DFT results

According to r²SCAN, Ba2LaGaS5 [Pnma] has a net moment of 0.00 μB per atom.

At the r²SCAN level, HfCa₄As₄ [R-3m] shows a net moment of 0.00 μB per atom.

At the r²SCAN level, Ir₂Co₃Fe₃ [Amm2] shows a net moment of 2.07 μB per atom.

According to r²SCAN, MoGaYO₆ [P2₁/c] has a net moment of 0.00 μB per atom.

According to r²SCAN+U, W2Si2O7 [C2/m] has a net moment of 0.00 μB per atom.

At the r²SCAN+rVV10 level, Cr₂PdRb₂Te₄ [Fmmm] shows a net moment of 0.00 μB per atom.

According to r²SCAN, Ru₃O₄ [Pmn2₁] has a net moment of 0.00 μB per atom.

At the r²SCAN level, AlGaCuPN₄ [I-4] shows a net moment of 0.00 μB per atom.

According to r²SCAN+rVV10, Ta₃TiN₆ [P2₁/c] has a net moment of 0.00 μB per atom.

According to r²SCAN, Co₃FeY₂Lu₂C₄ [P-4m2] has a net moment of 0.00 μB per atom.

At the r²SCAN+rVV10 level, Mo2Sb3P2 [P3m1] shows a net moment of 0.00 μB per atom.

According to r²SCAN, Al₄Pt₂Sc [R-3m] has a net moment of 0.00 μB per atom.

According to r²SCAN, AlGaAg₂O₄ [C2/c] has a net moment of 0.00 μB per atom.

According to r²SCAN+U+rVV10, hematite (Fe₂O₃) has a net moment of 0.00 μB per atom. When it is measured, the saturation moment per atom is 0.002 μB (α (hematite), in a saturating field, along perpendicular to [111], weak ferromagnetic moment of canted antiferromagnet).

According to r²SCAN, FeAs3 [Im-3] has a net moment of 0.00 μB per atom.

At the r²SCAN level, Al₅Mo₃Ti₂ [I-4] shows a net moment of 0.00 μB per atom.